compound; space group; system; functional; remark; result
HfSnTiN3; P3m1, #156; -; r²SCAN; -; DOS within ~0.2 eV of E_F 0.084 states/eV per atom
WTaSe2Te2; P3m1, #156; at 8 gigapascals; rev-vdW-DF2; -; DOS within ~0.2 eV of E_F 0.609 states/eV per atom
Mg2CuGeO4; Cm, #8; [001] axis strained by +1.5%, remaining dimensions unchanged; LDA; -; DOS within ~0.2 eV of E_F 0.339 states/eV per atom
CuBiO2; P4mm; -; SCAN; -; "DOS within ~0.2 eV of E_F 0.181 states/eV per atom; mean Fermi velocity ⟨v_F⟩ 5.360 10⁵ m/s"
Sr2Ga3Al5; P2, #3; [001] axis strained by -3.6%, remaining dimensions unchanged; PBE+D3(BJ); -; DOS within ~0.2 eV of E_F 0.220 states/eV per atom
B2 CuZr; -; -; GGA-PBE; -; "DOS within ~0.2 eV of E_F 1.317 states/eV per atom; mean Fermi velocity ⟨v_F⟩ 3.100 10⁵ m/s; spin polarisation in the vicinity of the Fermi level -4.48 %"
TaNbCN; Pm, #6; +2% biaxial strain parallel to (001), zero out-of-plane strain; GGA-PBEsol; -; "DOS within ~0.2 eV of E_F 0.565 states/eV per atom; energy relative to the unstrained structure 21.48 meV per atom; average in-plane stress (tensile positive) 15.17 GPa"
WC-type MoP; -; biaxially strained by -2.4% in the (0001) plane; LDA; -; "DOS within ~0.2 eV of E_F 0.334 states/eV per atom; mean Fermi velocity ⟨v_F⟩ 7.084 10⁵ m/s; energy relative to the unstrained structure 21.61 meV per atom; average in-plane stress (tensile positive) -10.67 GPa"
Si2CGe; R3m, #160; -; GGA-PBE; -; DOS within ~0.2 eV of E_F 0.207 states/eV per atom
HfNbO4; R-3m, #166; -; GGA-PBEsol; -; DOS within ~0.2 eV of E_F 0.995 states/eV per atom
BaRu2SnO6; P4/mmm, #123; at 8 gigapascals; GGA-PBEsol; doubtful: the k-mesh, or the interpolation on it, may be too coarse; DOS within ~0.2 eV of E_F 0.716 states/eV per atom
PbHgSe2; P-6m2; -; vdW-DF2; -; DOS within ~0.2 eV of E_F 0.175 states/eV per atom
WMoN2; Pmm2, #25; [100] axis strained by +1.5%, remaining dimensions unchanged; r2SCAN+SOC; -; "DOS within ~0.2 eV of E_F 0.531 states/eV per atom; mean Fermi velocity ⟨v_F⟩ 5.209 10⁵ m/s"
Li2AuIn; F-43m; at 5 GPa; GGA-PBE; -; "DOS within ~0.2 eV of E_F 0.294 states/eV per atom; mean Fermi velocity ⟨v_F⟩ 10.93 10⁵ m/s"
CGeSi4; P3m1, #156; -; r²SCAN; doubtful; DOS within ~0.2 eV of E_F 0.065 states/eV per atom
A15 V3Sn; -; +1.5% biaxial strain parallel to (001), zero out-of-plane strain; r²SCAN; -; DOS within ~0.2 eV of E_F 1.301 states/eV per atom